DFT results

amorphous oxide of In and Ga in the atomic ratio 1:5, O atom (bonded to 1 In and 2 Ga; 3.01 Å from the defect) at an O vacancy (charge 0; the missing O was bonded to 1 In and 2 Ga; nearest metals Ga at 1.5 Å, Ga at 1.7 Å, In at 2.2 Å, Ga at 3.5 Å and Ga at 3.6 Å) by LAK on r2SCAN geometries (remark: such values missed their lab check; a learned potential made the glass) → ¹⁷O quadrupole coupling constant (C_Q) 3.69 MHz